formula, method, remark, "Eth (thermochemical, 0 K) [eV]"
the gas-phase dissociative electron attachment e⁻ + HfCl3(OSiH3) → HfCl2(OSiH3) + Cl⁻, B2GP-PLYP-D3(BJ)//ωB97X-D3(BJ), not checked against measurements, 1.81